First-principles data

- H interstitial near the interface of noncrystalline SiO2 on noncrystalline InGaZnO4 (model 2), d = 0.8 Å from interface 2 into a-InGaZnO4, bonding: 1 O (q = +1), 1 Ga + 1 In (q = -1): r²SCAN (remark: one site in one model; shallow levels aren't counted) q for E_VBM ≤ EF ≤ E_CBM in a-InGaZnO4 1 e
- Sn on Ga's site with added H near the interface of amorphous HfO2 on amorphous InGaZnO4, 6.2 Å into the amorphous InGaZnO4 from interface 1: r²SCAN (remark: one site in one model; shallow levels aren't counted) q for E_VBM ≤ EF ≤ E_CBM in a-InGaZnO4 2 e